Calculated properties

cubic Nb-Mn-Al compound Nb6MnAl in Pm-3; r²SCAN; μ_0M_s 0.035 T; DOS spin polarization at EF -15 %